Computed values

* thermal ALD of Mo on Mo(110) from MoH2Cp2, then O3, then H2, doses: 10 Pa for 2 s then 100 Pa for 10 s then 100 Pa for 10 s, with 5 s purges: a mean-field microkinetic model on RPBE//rev-vdW-DF2 (worse than guessing on published processes) (remark: this model missed its lab check; the model has no sink for the precursor's carbon, so any that stays limits growth; saturation is unsure, as dense layers rebuild the surface; self-limited growth) net growth per cycle (GPC) of Mo at 300 °C 1.3 atoms/nm², net growth per cycle (GPC) of Mo at 400 °C 1.3 atoms/nm²